crystal  symmetry  case  functional  remark  result
Σ7 (321) symmetric tilt boundary about [1̄11] in CsCl-type NiAl with manganese in place of aluminum  -  1.09 solute atoms per nm²  r²SCAN + Landauer transport  this method missed its lab check on pure metals' clean boundaries; what a magnetic solute adds depends strongly on the functional; may not be converged  specific resistance added to the clean boundary's 0.028 fΩ m²; specific resistance 0.768 fΩ m²; mean electron reflection probability 44.5 %; Landauer conductance per area 0.5794 ×10¹⁵ S/m²
theta-Al₂O₃  -  Mg_Al-Ga_Al, charge 0, spin 1/2, on the Al site with 4 O at a mean 1.77 Å and the Al site with 6 O at a mean 1.93 Å, about C1 symmetry, nucleus: Ga with 4 O at 1.82 to 1.84 Å, part of the defect, 4.23 Å from the atom with the most spin  r²SCAN on HSE06 geometries  HSE06, which gave the structure, may spread the hole too far  quadrupole coupling eQVzz/h of ⁶⁹Ga 16.5 MHz; net spin on the atom (in its Voronoi cell) -0.001 electrons
interstitial H in amorphous In-Hf oxide (In:Hf = 5:1)  -  155-atom sample no. 2  r2SCAN  a learned potential made the glass; not checked against measurements; the RPA puts such levels lower in energy; the trap may ionise in a larger cell  transition level below conduction band (+1/-1, between each charge's most stable site) -0.90 eV
dissociation of adsorbed AlH(CH₃)₂ into adsorbed Al(CH₃)₂ and H on the Cl-covered, Al-terminated Al₃Ta(110) surface (8.6 Cl nm⁻²)  -  1.4 nm² cell  harmonic transition-state theory on rev-vdW-DF2  this method missed its lab check on clean surfaces' barriers; the surface itself rearranges; the layer rearranges into a lower form than its reference; the layer has a lower arrangement that the search missed; counts from the reactant's rearranged layer; may include a further rebuilding of the surface; the barrier may be too low, as DFT didn't follow the whole path  log10 of the forward rate constant in s⁻¹ (200 °C) 12.6; log10 of the forward rate constant in s⁻¹ (300 °C) 12.7; log10 of the forward rate constant in s⁻¹ (400 °C) 12.8
amorphous InGaZnO_x (In/Ga/Zn molar ratio 2/1/3)  -  O atom (bonded to 1 In, 1 Ga and 2 Zn; 3.34 Å from the defect) at an O vacancy with two H 3.6 and 3.9 Å away (charge +2; as one H on metal and a hydroxyl; the missing O was bonded to 1 In and 3 Zn; the metals nearest to the vacant site are Zn at 1.7 Å, Zn at 2.2 Å, Zn at 2.2 Å, In at 2.5 Å and Zn at 3.0 Å)  r2SCAN  such values missed their lab check; a learned potential made the glass  quadrupole coupling C_Q of ¹⁷O 4.13 MHz; field-gradient asymmetry η 0.25
one Pb atom on suspended single-layer 1T-SnS₂ with a closest-spaced pair of V_S, one per face  -  -  rev-vdW-DF2 on r²SCAN+rVV10 geometries  not checked against measurements; a trap on the path costs more to leave  barrier to pass through the sheet from where it lands 1.14 eV
N substituting for O, with H added, near the a-HfO₂/a-In₂O₃ interface  -  2.3 Å into the amorphous In2O3 from interface 1  HISS  one site in one model; a metastable level in HSE06; the passivant doesn't stay bonded at the defect; includes a wider rearrangement of the stack; the same calculation in HSE06 missed its lab check  transition level above valence band of amorphous In2O3 (+4/+3) 1.56 eV
c-In₂O₃  -  point defect Mn_In, C2-symmetric In site, charge +2, 2 unpaired electrons, no free-carrier scattering, 1e20 defects/cm³  PBEsol (partly with r²SCAN force constants) + T-matrix and Boltzmann transport  the same calculation in r2SCAN missed its lab check on dopants that give free carriers; leaves out scattering by the defect's spin or reorientation  lattice thermal conductivity at 300 K (with only the defect's mass change) 12.5 W/(m K)
conversion of surface-bound CH₃CH₂OH to surface-bound CH₂CH₂OH and one H adatom on Ru(0001) with acac preadsorbed at an areal density of 2.5 nm⁻²  -  1.59 nm² cell, acac: acetylacetonate  harmonic transition-state theory on rev-vdW-DF2  this method missed its lab check on clean surfaces' barriers; any barrier to entering the layer is left out  log10 of the reaction probability per collision from the gas (300 °C, if the layer doesn't block it) -3.2
pristine (0001) surface of hexagonal La₂O₃  -  ordered monolayer of the sulfonic acid C4H10O3S (R-SO3H → RSO3* + H*, R = butyl, H* on a surface anion), 2.99 molecules per nm², 2 per cell  r²SCAN+rVV10 on rev-vdW-DF2 geometries  this kind of calculation missed its lab check; such changes were mostly too negative; includes a rearrangement of the surface  change in work function on coating (the step in the vacuum level, with no band bending) -1.32 eV
alpha-quartz SiO2  P3221  interstitial Na, charge +1, C1 but nearly C2 symmetry  r2SCAN  -  mean distance from Na to 2 O neighbours (for the defect's Na) 2.164 Å; net spin moment 0 μB
Hf(CpH)CpCl adsorbed on Hf/N-terminated HfN(100)  -  -  rev-vdW-DF2  -  shortest bond from adsorbate Hf to surface N 2.30 Å; shortest bond from adsorbate Hf to surface Hf 3.25 Å; shortest bond from adsorbate C to surface Hf 2.39 Å; shortest bond from adsorbate H to surface Hf 2.23 Å; shortest bond from adsorbate Cl to surface Hf 2.55 Å; longest Hf-C bond length within the adsorbate 2.57 Å
amorphous InGaZnO_x (In/Ga/Zn molar ratio 2/3/1)  -  Zn atom (bonded to 4 O; 2.89 Å from the defect) at interstitial H (charge -1; as H on metal; nearest metals Zn at 1.7 Å, Ga at 2.0 Å, In at 2.2 Å, In at 2.3 Å and Zn at 2.9 Å)  HSE06 on r²SCAN geometries  such values missed their lab check; a learned potential made the glass; usually not the lowest form at this charge  quadrupole coupling C_Q of ⁶⁷Zn 22.5 MHz
extra W atom in OSG (SiCOH) in which one quarter of the bridges are CH₂  -  charge 0, mean over cells' lowest sites  HSE06 on r²SCAN geometries  not checked against measurements; the glass is a bond-switching model  solution energy (against a free W atom) -2.57 eV
a Si dangling bond (backed by two Si and one O) near the interface of Al2O3 on Si(001)  -  0.6 Å into the Si from interface 1, the upper (001) face of Si against Al2O3, total charge 0, reaction: Si-H + NH3 → Si-NH2 + H2  r²SCAN + harmonic transition-state theory  one path at one site in one model; the bonds that change differ from those named; only H's modes are counted, with one too many at the saddle; no tunnelling; not checked against measurements  kinetic isotope effect on the forward rate, hydrogen over deuterium (at 125 °C) 1.7; kinetic isotope effect on the forward rate, hydrogen over deuterium (at 400 °C) 1.3
gaseous SiCpMe2  -  name: (cyclopentadienyl)dimethylsilicon  G0W0@ωB97X-D3(BJ)//ωB97X-D3(BJ)  not checked against measurements  binding energy of occupied level 13 (counted from the highest, with levels of like energy grouped) 15.3 eV; binding energy of occupied level 14 (counted from the highest, with levels of like energy grouped) 15.7 eV; binding energy of occupied level 15 (counted from the highest, with levels of like energy grouped) 17.1 eV; binding energy of occupied level 16 (counted from the highest, with levels of like energy grouped) 17.8 eV; binding energy of occupied level 17 (counted from the highest, with levels of like energy grouped) 18.1 eV; binding energy of occupied level 18 (counted from the highest, with levels of like energy grouped) 22.1 eV
B transport along the Σ9 (114) symmetric [11̄0]-tilt grain boundary in face-centered cubic Rh  -  -  PBEsol  the same calculation in r2SCAN missed its lab check  segregation energy from its most stable site in bulk Rh (negative if bound) -0.64 eV
SiO₂/GaN stack with interfaces on the polar GaN faces  -  added F atom (bonded to 2 Ga at 1.93 to 1.95 Å with an angle of 145°; 0.2 Å into the GaN from the interface at the Ga face (0001) of GaN) at an N vacancy with added F (charge 0; 0.2 Å into the GaN from the interface at the Ga face (0001) of GaN) in a stack  HSE06  one small model of the interface  intrinsic-atomic-orbital (IAO) charge of F (ground state) -0.45 e
amorphous HfO2 with 6.7 OH per nm²  -  loss peak (mostly the O-H stretch of weakly hydrogen-bonded OH bonded to two Hf; the lower in wavenumber of 2 such) in the infrared difference spectrum (after less before, reacting groups only, field normal to the surface, 20 cm-1 line width) of the step O-H* + O-HfCl3* → (O)2HfCl2* + HCl (earlier: HfCl4 binds at O-H and loses Cl as HCl), 1.2 nm² cell  r²SCAN+rVV10  not checked against measurements; one small patch, and a learned potential made the glass; the product may have lower forms  infrared intensity lost (per cell, as that of one line of the same height) 71 km/mol
monoclinic ZrO2  P21/c  Ge on Zr's site next to Ta on Zr's site, in its lowest form at each charge  DD-r²SCAN  not checked against measurements  lowest principal value of the elastic dipole (positive if it expands the crystal) (charge +1, Fermi level at the valence band top) -22.3 eV; middle principal value of the elastic dipole (positive if it expands the crystal) (charge +1, Fermi level at the valence band top) -13.7 eV; highest principal value of the elastic dipole (positive if it expands the crystal) (charge +1, Fermi level at the valence band top) -3.0 eV
Al4AsSb3  P-43m, no. 215  aluminum-site bismuth, ordered alloy, chemical potentials referenced to the elemental phases  rev-vdW-DF2 with HSE06 band edges  not checked against measurements  formation energy with Fermi level in mid gap 1.77 eV; most stable charge with Fermi level in mid gap 0.00 e
amorphous InGaZnO_x (In/Ga/Zn molar ratio 1/3/2)  -  O atom (bonded to 2 In, 1 Ga and 1 Zn; to 1 In, 1 Ga and 1 Zn without the defect; 2.66 Å from the defect) at an O vacancy with one H 2.5 Å away (charge -1; as H on metal; the missing O was bonded to 2 In, 1 Ga and 1 Zn; the metals nearest to the vacant site are In at 1.8 Å, In at 1.9 Å, Ga at 2.3 Å, Zn at 2.5 Å and Zn at 3.7 Å)  r2SCAN  not checked against measurements; a learned potential made the glass; metals trap two of the electrons, and in HSE06 such forms are almost never as stable as charge +1; without the cell's charged background, about 0.2 eV higher per unit of positive charge; with the core hole its sign may differ  initial-state O 1s binding-energy shift (relative to its element's mean in the defect-free film) -0.16 eV; initial-state O 1s binding-energy shift (relative to the same atom without the defect) -0.22 eV
the reaction RhCl(CO)2* + H* → Rh(CO)2* + HCl* on Al/Rh-terminated RhAl(110) precovered with 11.9 H per nm²  -  1.01 nm² cell  optB88-vdW//rev-vdW-DF2  the same calculation in rev-vdW-DF2 missed its lab check on clean surfaces' barriers; the clean surface's value is doubtful  energy of the transition state less that on the clean surface, both relative to the gas 0.31 eV
clean Pd(111)  -  O atom (bonded to C, and to Pd of the surface; accepting an H bond from O) of intact adsorbed hexafluoroacetylacetone (enol), coverage 0.95 per nm²  RPBE ΔSCF on r²SCAN+rVV10 geometries  its lab check passed, but had no case like this  core-level O 1s binding energy (from the Fermi level, calibrated to one measured line) 530.26 eV